Calculated properties

| Formula | Space group | Case | Theory | Remark | Result |
|---|---|---|---|---|---|
| HfVPd2Si4 | P4/mmm | - | LDA | - | electronic DOS in a window of about ±0.2 eV centered on the Fermi energy 0.560 states/eV per atom |
| Ni4CaGeP2 | P4/mmm | - | r2SCAN | - | electronic DOS in a window of about ±0.2 eV centered on the Fermi energy 0.583 states/eV per atom |
| Cu3PS4 | P-43m | - | AM05+SOC | - | electronic DOS in a window of about ±0.2 eV centered on the Fermi energy 0.120 states/eV per atom |
| intermetallic SrPtCuZn | R3m | - | LDA | - | electronic DOS in a window of about ±0.2 eV centered on the Fermi energy 0.386 states/eV per atom; Fermi-surface average of v_F 6.169 10⁵ m/s |
| InZrPd2 | P4/mmm | - | HSE06 | - | electronic DOS in a window of about ±0.2 eV centered on the Fermi energy 0.412 states/eV per atom; Fermi-surface average of v_F 4.776 10⁵ m/s |
| LuTa2Ge2 | I4/mmm | - | LDA | - | electronic DOS in a window of about ±0.2 eV centered on the Fermi energy 0.283 states/eV per atom |
| Nb2Te | P4/nmm | - | r²SCAN+D3(BJ) | - | electronic DOS in a window of about ±0.2 eV centered on the Fermi energy 0.682 states/eV per atom |
| RhCoP (rhodium cobalt phosphide) | F-43m | - | PBEsol | - | electronic DOS in a window of about ±0.2 eV centered on the Fermi energy 0.427 states/eV per atom; Fermi-surface average of v_F 6.244 10⁵ m/s; Hill-averaged shear modulus G_H 94.26 GPa; Young's modulus E in the Hill approximation 250.9 GPa; C11 476.4 GPa; C12 133.2 GPa |
| tetragonal IrV | - | +1% biaxial strain in the (100) plane | r2SCAN | - | electronic DOS in a window of about ±0.2 eV centered on the Fermi energy 1.054 states/eV per atom; Fermi-surface average of v_F 4.548 10⁵ m/s; energy relative to the unstrained structure 5.087 meV/atom; average in-plane stress (σ_xx + σ_yy)/2 (tensile > 0) 5.713 GPa |
| Zr2GaN (zirconium gallium nitride) | R-3m | - | PBEsol | - | electronic DOS in a window of about ±0.2 eV centered on the Fermi energy 0.385 states/eV per atom; Fermi-surface average of v_F 4.503 10⁵ m/s; Hill-averaged shear modulus G_H 81.69 GPa; Young's modulus E in the Hill approximation 208.1 GPa; C11 281.3 GPa; C12 77.05 GPa |
| ZrVCu | Imma | on the lattice of ZrVIr | BEEF-vdW | - | electronic DOS in a window of about ±0.2 eV centered on the Fermi energy 1.529 states/eV per atom; near-E_F spin polarization -4.52 %; max. atomic spin moment m_s 0.466 μB |
| Zr2MoCu | P4/mmm | on the lattice of Zr2MoAu | MS-PBEl | - | electronic DOS in a window of about ±0.2 eV centered on the Fermi energy 0.945 states/eV per atom; Fermi-surface average of v_F 3.577 10⁵ m/s |
| intermetallic InSn | P4/mmm | - | optPBE-vdW | - | electronic DOS in a window of about ±0.2 eV centered on the Fermi energy 0.544 states/eV per atom; Fermi-surface average of v_F 10.46 10⁵ m/s |
| BaSi2 | P6/mmm | +1% uniaxial strain along [11-20] | HSE06 | - | electronic DOS in a window of about ±0.2 eV centered on the Fermi energy 0.505 states/eV per atom; Fermi-surface average of v_F 6.785 10⁵ m/s; energy relative to the unstrained structure -0.608 meV/atom; longitudinal stress in uniaxial tension (+) or compression (−) -0.165 GPa |
| intermetallic AgAl | Cmme | - | rVV10 | doubtful | electronic DOS in a window of about ±0.2 eV centered on the Fermi energy 0.290 states/eV per atom |
| Rh2Sb (rhodium antimonide) | P6_3/mmc | - | LDA (VWN) | - | electronic DOS in a window of about ±0.2 eV centered on the Fermi energy 0.974 states/eV per atom |
| ordered ZrS0.5Se0.5Te | P3m1 | on the lattice of Mo2SSeTe2 | HSE06+D3(BJ) | - | electronic DOS in a window of about ±0.2 eV centered on the Fermi energy 0.591 states/eV per atom |
| ordered ZrS0.5SeTe0.5 | Pm | +2.4% uniaxial strain along [001], other dimensions held | rVV10 | - | electronic DOS in a window of about ±0.2 eV centered on the Fermi energy 0.115 states/eV per atom; energy relative to the unstrained structure 4.556 meV/atom; longitudinal stress in uniaxial tension (+) or compression (−) 2.202 GPa |
| Zr3SiSe | Cmcm | - | r2SCAN | - | electronic DOS in a window of about ±0.2 eV centered on the Fermi energy 0.455 states/eV per atom |
| Nb2S (niobium sulfide) | P4/nmm | +1% uniaxial strain along [110] | LDA | - | electronic DOS in a window of about ±0.2 eV centered on the Fermi energy 0.641 states/eV per atom; energy relative to the unstrained structure 1.329 meV/atom; longitudinal stress in uniaxial tension (+) or compression (−) 2.711 GPa |
| HfNbN2 | Pmma | - | SCAN | - | electronic DOS in a window of about ±0.2 eV centered on the Fermi energy 0.415 states/eV per atom |
| intermetallic ScHfRuCu | F-43m | - | r²SCAN+rVV10 | - | electronic DOS in a window of about ±0.2 eV centered on the Fermi energy 0.524 states/eV per atom; Fermi-surface average of v_F 4.992 10⁵ m/s |
| ordered PbSi0.25Ge0.75 | P3m1 | - | HSE06 | - | electronic DOS in a window of about ±0.2 eV centered on the Fermi energy 0.063 states/eV per atom |
| Ca3AlO | Pm-3m | -0.5% uniaxial strain along [110] | LDA | - | electronic DOS in a window of about ±0.2 eV centered on the Fermi energy 0.741 states/eV per atom |